DFT results

the reaction MoO2Cl2* → MoO2Cl* + Cl* on Mo(110) precovered with 5.3 Cl per nm² (1.12 nm² cell) was studied in harmonic transition-state theory on RPBE//rev-vdW-DF2 (remark: the layer rearranges into a higher form than its reference, and a lower one may exist; may be too fast, as any rise to the separated fragments isn't counted), where its base-10 logarithm of the reaction probability per incident gas molecule at 300 °C, if not blocked by the layer equals 0.0.
Within harmonic transition-state theory on RPBE//rev-vdW-DF2, the dissociation step H2(a) → 2 H(a) over Ru(10-15) with an adlayer of 5.9 C2H5 per nm² (1.35 nm² cell) (remark: the barrier may be too high, as the path starts above the reactants' lowest state; counts from the reactant's rearranged layer; the top may be too high, as its layer is in a higher form than the reactant's; the search may have missed a lower arrangement of the layer) is found to have a base-10 logarithm of the reaction probability per incident gas molecule at 300 °C, if not blocked by the layer of -8.7.